First-principles data

- Co8Li3ZnGe4 [I4/mmm]: PET-OMat-S (machine-learned potential) energy of formation -0.06 eV per atom